DFT results

Li4SrN2 in I41/amd, (110) face, film 4.0 angstroms in thickness
functional: SCAN
remark: doubtful: it includes the strain energy of another functional's geometry
surface energy per unit area: 1.51 J/m²